First-principles data

Crystal; Symmetry; Method; Cell volume per atom [Å3/atom]
ScAsSSe3; P1; GGA-PBEsol; 25
Ca2LaYZn2; Pm; r²SCAN+SOC; 30